Calculated properties

Crystal & Case & Method & Remark & Result \\
\hline
CH3CH2I* → CH3CHI* + H* on Mo(110) already carrying 1.8 × 10¹⁴ CH2CHCHCH2/cm² & 1.12 nm² cell & RPBE//rev-vdW-DF2 & the layer has a lower arrangement that the search missed; any barrier to entering the layer is left out; only an estimate, as no saddle converged; a reactant or product has no intact minimum; further bonds break past the saddle & transition-state level on the energy profile, with the gas-phase reactant as zero 0.24 eV \\
Ru(dmbd)(CO)3* → Ru(CH3C(CH)C(CH2)CH3)(CO)3* + H* on Ru(0001) + 3.8 CO/nm² & 1.59 nm² cell, dmbd: 2,3-dimethylbutadiene & rev-vdW-DF2 & this method missed its lab check on clean surfaces' barriers & transition-state level on the energy profile, with the gas-phase reactant as zero -3.54 eV \\
reaction Ir(C2H4)2(Cp)* → Ir(C2H4)(Cp)* + C2H4* on Ir(111) precovered with 1.9 (Cp) per nm² & 1.61 nm² cell & RPBE//rev-vdW-DF2 & the layer has a lower arrangement that the search missed; the barrier may be too high, as the path starts above the reactants' lowest state & transition-state level on the energy profile, with the gas-phase reactant as zero 2.63 eV \\
reaction Rh(cod)(Cp)* → Rh(cod)* + (Cp)* on Rh(211) precovered with 7.9 O per nm² & 1.78 nm² cell, cod: 1,5-cyclooctadiene & RPBE//rev-vdW-DF2 & the layer rearranges into a higher form than its reference, and a lower one may exist; the top lies below the separated reactants or products & transition-state level on the energy profile, with the gas-phase reactant as zero 2.16 eV; change in apparent activation energy relative to the clean surface, both measured from the gas phase 1.89 eV \\
reaction Al(hfac)Cl2* → AlCl2* + hfac* on Al/Cu-terminated θ-CuAl2(101) & hfac: hexafluoroacetylacetonate & RPBE//rev-vdW-DF2 & DFT didn't follow the whole path & transition-state level on the energy profile, with the gas-phase reactant as zero 1.16 eV \\
SiH2I2* → SiH2I* + I* on Si-terminated tetragonal MoSi2(112) with 5.6 I/nm² preadsorbed & 1.24 nm² cell & r2SCAN+rVV10//rev-vdW-DF2 & the same calculation in rev-vdW-DF2 missed its lab check on clean surfaces' barriers; the barrier may be far too high, as the path may not begin at the reactant's lowest pose; the surface itself rearranges; the layer rearranges into a higher form than its reference, and a lower one may exist; the search may have missed a lower arrangement of the layer & transition-state level on the energy profile, with the gas-phase reactant as zero 0.85 eV \\
dissociation of adsorbed SiH2I2 into SiH2I* and I* on Si-terminated TaSi2(10-12) bearing 3.9 N(CH3)2 per nm² & 1.53 nm² cell & optB88-vdW//rev-vdW-DF2 & the same calculation in rev-vdW-DF2 missed its lab check on clean surfaces' barriers; the layer rearranges into a higher form than its reference, and a lower one may exist; any barrier to entering the layer is left out; only an estimate, as no saddle converged & transition-state level on the energy profile, with the gas-phase reactant as zero 0.36 eV \\
the reaction TiCpCl3* → TiCpCl2* + Cl* on Al-terminated γ-TiAl(110) precovered with 17.5 Al per nm² & 1.37 nm² cell & RPBE//rev-vdW-DF2 & - & transition-state level on the energy profile, with the gas-phase reactant as zero 0.17 eV \\
reaction Si3H8* → SiH3SiH2* + SiH3* on Si-terminated MnP-type RhSi(011) (axes b < a < c) precovered with 4.4 PF3 per nm² & 1.58 nm² cell & r2SCAN+rVV10//rev-vdW-DF2 & the same calculation in rev-vdW-DF2 missed its lab check on clean surfaces' barriers; only an estimate, as no saddle converged & transition-state level on the energy profile, with the gas-phase reactant as zero 0.25 eV \\
reaction Si3H8* → SiH3SiH2* + SiH3* on Si-terminated C54-TiSi2(111) precovered with 3.9 (Cp) per nm² & 1.82 nm² cell & r2SCAN+rVV10//rev-vdW-DF2 & the same calculation in rev-vdW-DF2 missed its lab check on clean surfaces' barriers; the layer has a lower arrangement that the search missed; the saddle has no imaginary mode on a rigid slab; the layer rearranges into a higher form than its reference, and a lower one may exist; DFT didn't follow the whole path & transition-state level on the energy profile, with the gas-phase reactant as zero 2.06 eV \\
Co(CO)4* → Co(CO)3* + CO* step on a mixed Co/Si-terminated CoSi(100) slab carrying 2.6 co-adsorbed N(CH3)2 per nm² & 1.17 nm² cell & RPBE//rev-vdW-DF2 & the barrier may be too high, as the path starts above the reactants' lowest state; the saddle is mainly another motion than the bond's breaking & transition-state level on the energy profile, with the gas-phase reactant as zero -0.26 eV \\
reaction AlH2(EtCp)* → AlH2* + (EtCp)* on Al/Ru-terminated RuAl(110) & - & rev-vdW-DF2 & this method missed its lab check; close to its periodic image, so may depend on the cell's size; the barrier may be too low, as DFT didn't follow the whole path & transition-state level on the energy profile, with the gas-phase reactant as zero -3.18 eV \\